Calculated properties

## GaInZnO₄ in R3m, Sc substituting for Zn
r2SCAN results
Bader charge of the Sc atom in charge state +1: 2.06 e